DFT results

Calculations on lead at the Σ9 (114)[1$\bar{1}$0] symmetric tilt grain boundary in bcc molybdenum (substituting for Mo 1.9 Å from the boundary plane, one solute atom per 0.84 nm²) with DFT (r2SCAN) (remark: this method missed its lab check) yield a segregation energy from a substitutional site in bulk Mo (negative if bound) of -0.96 eV.
Calculations on a Ge atom (bonded to 1 N at 1.92 Å and 3 Ge at 2.46 to 2.60 Å; bonded to the added N; 1.9 Å into the Ge from the interface) at a Ge dangling bond (backed by three Ge) with N in place of the Ge (charge 0; 1.2 Å into the Ge from the interface) in a stack of Al2O3 on Ge(001) with hybrid DFT (HSE06) (remark: one small model of the interface) yield an intrinsic-atomic-orbital (IAO) charge of Ge (ground state) of 0.36 e.
With r²SCAN on HSE06 geometries, we obtain for a substitutional W impurity at the Sn site (W$_{Sn}$) in cassiterite (SnO$_2$) (charge +1, spin 1/2, about D2h symmetry, nucleus: O with 3 Sn at 2.05 to 2.06 Å, 4.98 Å from the atom with the most spin, mean of 4 alike) (remark: sensitive to the k-mesh) a quadrupole coupling eQVzz/h of ¹⁷O of 6.38 MHz and a net spin on the atom (in its Voronoi cell) of 0.003 electrons.
Calculations on the 60 In atoms in amorphous In-Zn-O with In:Zn = 5:1 (defect-free, quenched sample 6) with HSE06 on r²SCAN geometries (remark: such values missed their lab check, which had only other elements; a learned potential made the glass) yield a mean size of the quadrupole coupling C_Q of ¹¹⁵In (over all) of 220 MHz, a mean size of the quadrupole coupling C_Q of ¹¹⁵In (over the 29 bonded to 5 O) of 224 MHz and a mean size of the quadrupole coupling C_Q of ¹¹⁵In (over the 29 bonded to 6 O) of 214 MHz.
With collision theory for hard spheres 5 Å across, we obtain for the gas-phase oxidative addition of SiHCl$_3$ to Rh(acac) to form RhH(SiCl$_3$)(acac) (acac: acetylacetonate) (remark: not checked against measurements; no saddle was found, and the real rate may be far lower; needs a change of spin, so may be far slower; may be far slower at low pressure) a log10 of an upper bound on the rate constant in cm³ molecule⁻¹ s⁻¹ (100 °C, singlet path, high-pressure limit) of -9.6, a log10 of an upper bound on the rate constant in cm³ molecule⁻¹ s⁻¹ (200 °C, singlet path, high-pressure limit) of -9.6, a log10 of an upper bound on the rate constant in cm³ molecule⁻¹ s⁻¹ (300 °C, singlet path, high-pressure limit) of -9.5 and a log10 of an upper bound on the rate constant in cm³ molecule⁻¹ s⁻¹ (400 °C, singlet path, high-pressure limit) of -9.5.
Calculations on the bimolecular gas-phase exchange RuOF$_4$ + Al(C$_2$H$_5$)$_3$ → RuO(C$_2$H$_5$)F$_3$ + Al(C$_2$H$_5$)$_2$F with r²SCAN-D4//ωB97X-D3(BJ) (remark: not checked against measurements) yield a reaction enthalpy at 298 K of -249.5 kJ/mol.
With LAK with a full core hole on r²SCAN geometries, we obtain for an O atom (neighbours In at 2.04 Å (which has 5 O), In at 2.12 Å (5 O), In at 2.27 Å (6 O); 3.03 Å from the defect) at an O vacancy (charge +2; the missing O was bonded to 4 In; nearest metals In at 2.6 Å, In at 2.7 Å, In at 2.7 Å, In at 2.8 Å and Zn at 3.4 Å) in amorphous In-Zn-O with In:Zn = 1:1 (remark: such values missed their lab check; a learned potential made the glass; includes a lasting rearrangement of the glass) a shift of the onset of the O K-edge absorption (relative to the same atom without the defect) of 0.08 eV and a shift of the centroid of the O K-edge absorption (relative to the same atom without the defect) of -0.06 eV.
Calculations on an O atom (bonded to 2 In and 1 Ga at 1.83 to 2.19 Å) in amorphous multicomponent oxide with In, Ga and Zn cations in a mole ratio of 10:1:1 (defect-free, quenched sample 7) with HSE06 on r²SCAN geometries (remark: such values missed their lab check; a learned potential made the glass) yield a quadrupole coupling C_Q of ¹⁷O of 5.33 MHz.
Calculations on an O atom (neighbours In at 2.17 Å (which has 5 O), In at 2.19 Å (5 O), In at 2.26 Å (4 O), In at 2.32 Å (5 O); 2.41 Å from the defect) at an O vacancy (charge 0; the missing O was bonded to 3 In; nearest metals In at 1.6 Å, In at 1.8 Å, In at 2.3 Å, Ga at 3.6 Å and In at 3.8 Å) in amorphous In-Ga oxide (In:Ga = 3:1) with HSE06 ΔSCF on r²SCAN geometries (remark: not checked against measurements; a learned potential made the glass) yield a core-level O 1s binding-energy shift (relative to its element's mean in the defect-free film) of 0.19 eV.
With harmonic transition-state theory on r²SCAN+rVV10//rev-vdW-DF2, we obtain for Si$_2$Cl$_6$(ads) → SiCl$_2$SiCl$_3$(ads) + Cl(ads) on Si-terminated C54-TiSi$_2$(111), Cl-precovered at 8.8 nm⁻² (1.36 nm² cell) (remark: the same calculation in rev-vdW-DF2 missed its lab check on clean surfaces' barriers; the layer has a lower arrangement that the search missed; the surface itself rearranges; counts from the reactant's rearranged layer; the search may have missed a lower arrangement of the layer; may include a further rebuilding of the surface; may be too fast, as any rise to the separated fragments isn't counted) a log10 of the reaction probability per collision from the gas (300 °C, if the layer doesn't block it) of -19.7.
With DFT (PBEsol), we obtain for diffusion of Al along the (10$\bar{1}$1)[1$\bar{2}$10] symmetric tilt GB in hcp Ru (remark: the same calculation in r2SCAN missed its lab check) an activation energy including any defect formation (along [1-210]) of 4.07 eV, an activation energy including any defect formation (along [10-1-2]) of 4.73 eV, an activation energy in the easiest direction minus the bulk's of -0.97 eV and an activation energy in the easiest direction minus the bulk's, plus the segregation energy of -1.48 eV.
Calculations on gaseous Mn(SiH3)(CO)5 (name: pentacarbonyl(silyl)manganese) with r²SCAN-D4//ωB97X-D3(BJ) (remark: not checked against measurements) yield an adiabatic electron affinity of 0.99 eV and an anion vertical detachment energy of 2.55 eV.